zinc-blende GaN was studied in mTASK, where its hole effective mass m_h* harmonically averaged over directions equals 0.372 m_e. As measured, GaN (hexagonal, P63mc) has a hole mass of 0.8 m_e (300 K). monoclinic SnPt3Te8 (tin platinum telluride) (C2/m, No. 12) was studied in optB88-vdW, where its average DOS within approximately ±0.4 eV of the Fermi level equals 0.389 states/eV per atom. Within PBEsol, tetragonal Ba2Au3Se2Te2 (I4/mmm, No. 139) is found to have an average DOS within approximately ±0.2 eV of the Fermi level of 0.219 states/eV per atom. Within PBEsol, orthorhombic RhNiAgIn3 intermetallic (Amm2, No. 38) is found to have a volume of 16.7 Å3/atom. orthorhombic ordered Hg0.75Cd0.25S0.5Se0.5 (Cmm2, No. 35) (lattice fixed to that of Hg3ZnS2Se2) was studied in HSE06, where its reflectivity at 589 nm equals 23.74 %, its refractive index at a wavelength of 589 nm equals 2.836, its extinction coefficient at 589 nm equals 0.401, its refractive index at a wavelength of 193 nm equals 2.351 and its extinction coefficient at 193 nm equals 1.649. Within optB88-vdW, orthorhombic SnMoS4 (tin molybdenum sulfide) (Pmma, No. 51) ((010) biaxial strain, ε = -0.8%) is found to have a calculated bandgap energy of 0.00 eV. Within r²SCAN, hexagonal LiAlO2 (lithium aluminum oxide) (P63/mmc, No. 194) is found to have an electron effective mass of 0.51 m_e. Within LDA, hexagonal Y2Cu2Se (yttrium copper selenide) (P-6m2, No. 187) (lattice fixed to that of Y2Cu2Te) is found to have an average DOS within approximately ±0.2 eV of the Fermi level of 0.587 states/eV per atom. Within rev-vdW-DF2+SOC, a 2D sheet of H2CoO2 (FM configuration) is found to have a work function Φ of 2.17 eV. InCrO2 (C2/m) (+1.5% biaxial strain in the (010) plane, other dimensions held) was studied in r²SCAN, where its average DOS within approximately ±0.4 eV of the Fermi level equals 0.062 states/eV per atom, its maximum site-projected spin moment equals 2.839 μ_B, its strain energy per atom equals 6.513 meV/atom and its average in-plane stress (tensile positive) equals 5.613 GPa. Within PBEsol+DMFT, orthorhombic KMn2Cl7 (potassium manganese chloride) (Cmmm, No. 65) (remark: not the ground state) is found to have a highest long-lived on-site d-electron moment in the paramagnetic (PM) phase of 4.077 μ_B and a highest instantaneous on-site magnetic moment of the d electrons of 4.171 μ_B. Within CHGNet 0.3.0 (machine-learned potential), BaCaIr2O8 (C2) is found to have a volume of 16.2 Å3/atom.